DFT results

Compound  Symmetry  System  Functional  Result
Al4 As2 Ga1 P3  Cm  neutral Ga on the P site (site 3 of 3), 30-atom supercell  DFT-r2SCAN  average outward breathing displacement of the defect's nearest neighbours 0.074 Å; max. displacement of host atoms 0.132 Å
C2 Si1 V1  P3m1  neutral vanadium interstitial, 48-atom host supercell, chemical potentials taken from the elemental phases  DFT-PBEsol  formation enthalpy -0.2 eV